Simulation summary

Formula & Space group & Method & V/N [Å³ per atom] \\
\hline
Sr20La7O26 & Fm-3m & r²SCAN & 18 \\